Computed values

HSE06 predicts that MgTi2Cr (#123) (at the lattice parameters of MgTi2Mo) has a lowest optical phonon frequency at Γ (imaginary shown as negative) of 110.9 cm⁻¹.
MACE-MPA-0 (machine-learned potential) gives ZrInGa2 (#119) a bulk elastic modulus of 92 GPa.
PBEsol gives Zn2SSe (C2) a maximum phonon frequency at Γ (simulation cell) of 309.4 cm⁻¹.
HSE06 predicts that BaInP (P3m1) has a calculated VBM–CBM gap of 0.8 eV.
PET-OMat-S (machine-learned potential) gives MgPd3Co2 (#164) (remark: doubtful: the cell is unstable against strain in DFT) an elastic stiffness constant C11 of 201.1 GPa, an elastic stiffness constant C12 of 119.0 GPa, an elastic stiffness constant C13 of 72.65 GPa, an elastic stiffness constant C33 of 238.6 GPa and an elastic stiffness constant C44 of 11.06 GPa.
PBEsol predicts that Au2SiS3 (#9) has a ΔHf of -0.3 eV/atom.
HSE06 gives YSc2InN4 (#25) (biaxially strained by +1% in the (010) plane) a calculated VBM–CBM gap of 1.8 eV.
HISS gives LaSbO4 (I41/a) an elastic stiffness constant C13 of 80.62 GPa, an elastic stiffness constant C33 of 183.3 GPa, an elastic stiffness constant C44 of 46.15 GPa, a ν_VRH of 0.328, a vL (polycrystal) of 5.569 km s⁻¹ and a transverse sound velocity vt of the polycrystalline aggregate of 2.817 km s⁻¹.